Calculated properties

1. bare W(110) surface, reaction [CH3O3S]* + HfCl4 → Cl* + [CH3O3S]HfCl3* at a full inhibitor layer of methanesulfonic acid (bound by MeSO3H → CH3SO3* + ½ H2; 6.1 per nm²), simulation cell cross-section 1.48 nm²: r2SCAN+rVV10 (remark: not checked against measurements) transition-state energy (relative to the separated reactants) 1.55 eV, activation barrier (from the adsorbed state) 2.65 eV
2. non-crystalline SiO₂ with 4.1 surface OH groups per square nanometer, reaction [C2H3O2]* + Ru(EtCp)(dmpd) → dmpd* + [C2H3O2]Ru(EtCp)* (Ru(EtCp)(dmpd) = (2,4-dimethylpentadienyl)(ethylcyclopentadienyl)ruthenium) at a full inhibitor layer of acetic acid (bound by AcOH + OH* → C2H3O2* + H2O; 3.4 per nm²), simulation cell cross-section 1.45 nm²: rev-vdW-DF2//r2SCAN+rVV10 (remark: not checked against measurements; a higher saddle may lie on the way; from a constrained structure, not a true saddle; one patch of a glass that a learned potential made; the slab has a lower form) transition-state energy (relative to the separated reactants) 2.43 eV
3. TiN(111) terminated by a full O overlayer where the next N plane would sit, with one H per three O, reaction O-[C5H13O2Si]* + Ru(EtCp)2 → O-Ru(EtCp)* + [C5H13O2Si]EtCp (Ru(EtCp)2 = bis(ethylcyclopentadienyl)ruthenium) at a full inhibitor layer of trimethoxy(propyl)silane (bound by Si(nPr)(OMe)3 + H* → SiC5H13O2* + CH4O; 1.8 per nm²), simulation cell cross-section 1.62 nm²: optB88-vdW//r2SCAN+rVV10 (remark: not checked against measurements; a surface atom is drawn up, over an unknown barrier; from a constrained structure, not a true saddle; other bonds change too) transition-state energy (relative to the separated reactants) 5.01 eV, activation barrier (from the adsorbed state) 6.04 eV
4. amorphous Si3N4 with 4.3 NH2 and 4.3 NH per nm², reaction N-[C3H7Cl2Si]* + HfCl4 → N-HfCl3* + [C3H7Cl2Si]Cl at a full inhibitor layer of trichloro(propyl)silane (bound by Si(nPr)Cl3 + H* → SiC3H7Cl2* + HCl; 2.6 per nm²), less one molecule per cell,, 1.16 nm² cell: optB88-vdW//r2SCAN+rVV10 (remark: not checked against measurements; an unconfirmed saddle; its edge-sharing tetrahedra may be unusually reactive; one patch of a glass that a learned potential made; the slab has a lower form) transition-state energy (relative to the separated reactants) 0.98 eV, activation barrier (from the adsorbed state) 1.63 eV
5. amorphous phase of Zn₂SiO₄, reaction Si-O + H2O → Si-OH + H-O of one molecule with one Si-O bond, one reaction site chosen for a low transition state: 1.6 Å bond, attacked Si 4-fold coordinated by O, leaving O linked to 1 Si and 1 Zn at 109° from the bond: PBE0-D3(BJ) on r2SCAN+rVV10 geometries (remark: barely checked against measurements; a learned potential made the glass; other bonds change too; probably about 0.2 eV too low, to judge by coupled cluster on molecules; the search is unsure in glasses with a metal; the highest of 2 saddles) transition-state energy (relative to the free gas and the empty glass) -0.22 eV
6. SiO₂ (amorphous, Si:OH = 6:1, model formula Si₃₆O₇₅H₆), reaction Si-OH + NH3 → Si-NH2 + H2O of one molecule with one Si-OH bond, scission of one typical 1.61 Å bond, first shell of attacked Si: 4 O, of departing O: 1 H + 1 Si, O-centered angle involving this bond 123°: PBE0-D3(BJ) on r2SCAN+rVV10 geometries (remark: barely checked against measurements; the glass is a bond-switching model; probably about 0.2 eV too low, to judge by coupled cluster on molecules) transition-state energy (relative to the free gas and the empty glass) 1.21 eV, activation barrier (from the molecule's lowest state beside the bond) 1.73 eV
7. amorphous Al2O3 with 7.2 OH per nm², reaction Mo(CO)6 → Mo(CO)5* + CO at a full inhibitor layer of trichloro(propyl)silane (bound by Si(nPr)Cl3 + H* → SiC3H7Cl2* + HCl; 2.7 per nm²), less one molecule per cell,, 1.11 nm² cell: ωB97M-V//r2SCAN+rVV10 (remark: not checked against measurements; an unconfirmed saddle; one patch of a glass that a learned potential made; the slab has a lower form) transition-state energy (relative to the separated reactants) 0.59 eV, activation barrier (from the adsorbed state) 1.48 eV
8. bare C54-TiSi2(001), reaction [C6H6N]* + MoO2Cl2 → Cl* + [C6H6N]MoO2Cl* at a full inhibitor layer of aniline (bound by aniline → C6H6N* + H*; 4.5 per nm²), 1.57 nm² cell: rev-vdW-DF2//r2SCAN+rVV10 (remark: not checked against measurements; from a constrained structure, not a true saddle; the slab has a lower form; the top may be a constrained point on the way into the layer) transition-state energy (relative to the separated reactants) 0.84 eV
9. hydrogenated amorphous silicon carbonitride (a-SiCN:H, 39 at.% H, Si₃₆N₂₂C₂₈H₅₄ cell), reaction Si-C + H2S → Si-SH + H-C of one molecule with one Si-C bond, single typical site: bond length 1.9 Å, Si under attack with 1 N and 3 C neighbors, departing C with 1 H and 3 Si neighbors and angles to the bond of 104°, 110° and 121°: r2SCAN on r2SCAN+rVV10 geometries (remark: barely checked against measurements; the glass is a bond-switching model; probably about 0.2 eV too low, to judge by coupled cluster on molecules) transition-state energy (relative to the free gas and the empty glass) 3.24 eV, activation barrier (from the molecule's lowest state beside the bond) 1.97 eV
10. borophosphosilicate glass with three B and two P to 14 Si (modelled as Si28B6P4O75), reaction B-O + HF → B-F + H-O of one molecule with one B-O bond, at one 1.36 Å bond picked as typical, with the attacked B bonded to 3 O, and the leaving O to 1 B and 1 Si at an angle of 124° to the bond: PBE0-D3(BJ) on r2SCAN+rVV10 geometries (remark: barely checked against measurements; the glass is a bond-switching model; probably about 0.2 eV too low, to judge by coupled cluster on molecules; the attacked bond doesn't fully break) transition-state energy (relative to the free gas and the empty glass) 0.99 eV, activation barrier (from the molecule's lowest state beside the bond) 1.33 eV
11. bare Ru(0001) surface, reaction RuO4 → RuO3* + O* at a full inhibitor layer of pivalic acid (bound by tBuCOOH → C5H9O2* + ½ H2; 3.8 per nm²), less one molecule per cell,, simulation cell cross-section 1.57 nm²: r2SCAN+rVV10 (remark: not checked against measurements; an unconfirmed saddle; other bonds change too) transition-state energy (relative to the separated reactants) -5.43 eV, shift of the transition-state energy by the inhibitor (inhibited less uninhibited surface, each at its best site) -0.17 eV
12. amorphous phase of Si₄O₅N₂, reaction Si-O + HF → Si-F + H-O of one molecule with one Si-O bond, one bond chosen as representative, 1.61 Å long, coordination 2 O + 2 N at the attacked Si and 2 Si at the leaving O, angle at that O 167°: r2SCAN+rVV10 (remark: barely checked against measurements; a learned potential made the glass; other bonds change too; probably about 0.2 eV too low, to judge by coupled cluster on molecules; a higher saddle may lie on the way) transition-state energy (relative to the free gas and the empty glass) 1.02 eV, activation barrier (from the molecule's lowest state beside the bond) 1.47 eV
13. bare Mo(110) surface, reaction Ru(EtCp)2 → C14H17Ru* + H* (by C-H scission; Ru(EtCp)2 = bis(ethylcyclopentadienyl)ruthenium) at a full inhibitor layer of 3-hexyne (bound by hexyne → C6H9* + ½ H2; 3.3 per nm²), simulation cell cross-section 1.54 nm²: r2SCAN+rVV10 (remark: not checked against measurements; an unconfirmed saddle; the inhibitors move aside, over an unknown barrier) transition-state energy (relative to the separated reactants) 1.31 eV, activation barrier (from the adsorbed state) 2.12 eV, shift of the transition-state energy by the inhibitor (inhibited less uninhibited surface, each at its best site) 4.40 eV
14. Si₄₀O₄₀N₁₈C₁₀H₁₄ model of amorphous SiOCN with 11 at.% hydrogen, reaction Si-O + NH3 → Si-NH2 + H-O of one molecule with one Si-O bond, averaged over 3 representative bonds: PBE0-D3(BJ) on r2SCAN+rVV10 geometries (remark: barely checked against measurements; the glass is a bond-switching model; probably about 0.2 eV too low, to judge by coupled cluster on molecules; at some sites the attacked bond doesn't fully break; at some sites the search may have missed a lower form) transition-state energy (relative to the free gas and the empty glass) 2.16 eV, activation barrier (from the molecule's lowest state beside the bond) 2.73 eV
15. amorphous Si2N2O, reaction Si-O + H2O → Si-OH + H-O of one molecule with one Si-O bond, at one 1.61 Å bond picked as typical, with the attacked Si bonded to 3 O and 1 N, and the leaving O to 2 Si at an angle of 122° to the bond: r2SCAN on r2SCAN+rVV10 geometries (remark: barely checked against measurements; a learned potential made the glass; probably about 0.2 eV too low, to judge by coupled cluster on molecules; the attacked bond doesn't fully break) transition-state energy (relative to the free gas and the empty glass) 2.60 eV, activation barrier (from the molecule's lowest state beside the bond) 2.55 eV
16. non-crystalline HfO₂ with 6.7 surface OH groups per square nanometer, reaction O-H* + Ru(EtCp)2 → O-Ru(EtCp)* + EtCpH (Ru(EtCp)2 = bis(ethylcyclopentadienyl)ruthenium) at a full inhibitor layer of acetic acid (bound by AcOH + OH* → C2H3O2* + H2O; 6.7 per nm²), less one molecule per cell,, simulation cell cross-section 1.19 nm²: rev-vdW-DF2//r2SCAN+rVV10 (remark: not checked against measurements; a surface atom is drawn up, over an unknown barrier; an unconfirmed saddle; one patch of a glass that a learned potential made) transition-state energy (relative to the separated reactants) 1.97 eV, activation barrier (from the adsorbed state) 2.57 eV, shift of the transition-state energy by the inhibitor (inhibited less uninhibited surface, each at its best site) 1.15 eV